First-principles data

Formula & Space group & Theory & Result \\
\hline
gahnite (Al2O4Zn) & - & r2SCAN+U & magnetic moment 0.0 μ_B/atom \\
Ca2(Se2O5)(SeO3) & P-1 & r2SCAN+rVV10 & mass per unit volume 3.89 g/cc; energy above the convex hull of competing phases -7 meV atom⁻¹; atomisation energy per atom 4.52 eV atom⁻¹ \\
trigonal O9Ti2V4 & P-3c1, trigonal & r2SCAN+rVV10 & magnetic moment 0.0 μ_B/atom \\
tetragonal Mo2O6Sc & P42/mnm, tetragonal & hybrid DFT (HSE06) & enthalpy of formation -2.4 eV atom⁻¹ \\